Simulation summary

aqueous conversion of [Ca(NO3)(OH)(H2O)5] (distorted pentagonal bipyramidal, singlet, ligand bound by 1 O) to [Ca(NO3)(OH)(H2O)6] (dodecahedral, singlet, ligand bound by 1 O), balanced by liquid water; ligand, in any protonation state: nitrate
functional: r²SCAN-D4/SMD//B3LYP-D4 with no outer waters
remark: not checked against measurements
standard-state Gibbs free energy change (25 °C): 12.0 kJ mol⁻¹

the aqueous conversion of [In(C2H3N3)2(OH)(H2O)3]²⁺ (octahedral, singlet, ligand bound by 2 ring N, protonated at ring N ×2) to [In(C2H2N3)(C2H3N3)(H2O)4]²⁺ (octahedral, singlet, ligand bound by 2 ring N, protonated at ring N), balanced by liquid water; ligand, in any protonation state: 1,2,4-triazole
functional: LC-ωPBE-D3(BJ)/SMD//B3LYP-D4 with no outer waters
remark: not checked against measurements
standard-state Gibbs free energy change (25 °C): 9.4 kJ mol⁻¹

the aqueous conversion of [Te(C4H3O6)(OH)4]⁻ (octahedral, singlet, ligand bound by 2 alcohol O, protonated at carboxyl O) to [Te(C4H3O6)(OH)4]⁻ (octahedral, singlet, ligand bound by 1 alcohol O and 1 carboxyl O, protonated at alcohol O), ligand, in any protonation state: L-tartrate
functional: LC-ωPBE-D3(BJ)/SMD//B3LYP-D4 with no outer waters
remark: not checked against measurements
standard-state Gibbs free energy change (25 °C): -0.5 kJ mol⁻¹

aqueous conversion of [Cu(C3H4N2)2(OH)(H2O)2]⁺ (square pyramidal, doublet, ligand bound by 2 ring N, protonated at ring N ×2) to [Cu(C3H4N2)2(OH)(H2O)]⁺ (square planar, doublet, ligand bound by 2 ring N, protonated at ring N ×2), balanced by liquid water; ligand, in any protonation state: imidazole
functional: PBE0-D3(BJ)/SMD//B3LYP-D4 with no outer waters
remark: not checked against measurements
standard-state Gibbs free energy change (25 °C): -1.2 kJ mol⁻¹

aqueous conversion of [FeI2(H2O)4]⁺ (octahedral, sextet) to [FeI2(H2O)3]⁺ (trigonal bipyramidal, sextet), reaction balanced with liquid water
functional: r²SCAN-D4/SMD//B3LYP-D4 with no outer waters
remark: not checked against measurements
standard-state Gibbs free energy change (25 °C): 11.9 kJ mol⁻¹

aqueous conversion of [Ge(C4H4O6)(H2O)] (trigonal pyramidal, singlet, ligand bound by 1 alcohol O and 1 carboxyl O, protonated at alcohol O and carboxyl O) to [Ge(C4H4O6)(H2O)2] (seesaw, singlet, ligand bound by 1 alcohol O and 1 carboxyl O, protonated at alcohol O and carboxyl O), balanced by liquid water; ligand, in any protonation state: L-tartrate
functional: ωB97M-V/SMD//B3LYP-D4 with 12 explicit outer waters and a learned potential's vibrations
remark: not checked against measurements; unsure by about 10 kJ/mol
standard-state Gibbs free energy change (25 °C): 10.0 kJ mol⁻¹

the aqueous conversion of [Zr(C6H5O7)(OH)2(H2O)2]⁻ (capped octahedral, singlet, ligand bound by 1 alcohol O and 2 carboxyl O, protonated at carboxyl O) to [Zr(C6H6O7)(OH)3]⁻ (octahedral, singlet, ligand bound by 1 alcohol OH and 2 carboxyl O, protonated at carboxyl O and coordinated alcohol O), balanced by liquid water; ligand, in any protonation state: citrate
functional: ωB97M-V/SMD//B3LYP-D4 with no outer waters
remark: not checked against measurements
standard-state Gibbs free energy change (25 °C): 1.5 kJ mol⁻¹

aqueous conversion of [Y(C2H3O2)2(H2O)5]⁺ (tricapped trigonal prismatic, singlet, ligand bound by 4 carboxyl O) to [Y(C2H3O2)2(H2O)4]⁺ (dodecahedral, singlet, ligand bound by 4 carboxyl O), balanced by liquid water; ligand, in any protonation state: acetate
functional: ωB97M-V/SMD//B3LYP-D4 with no outer waters
remark: not checked against measurements
standard-state Gibbs free energy change (25 °C): -0.9 kJ mol⁻¹